First-principles data

| Compound | Space group | Theory | Result |
|---|---|---|---|
| MgHfF$_6$ | Fm-3m, No. 225 | HSEsol | net magnetic moment 0.0 μB per atom |
| MgAlV$_4$O$_8$ | F-43m, No. 216 | r2SCAN | formation energy -2.8 eV per atom |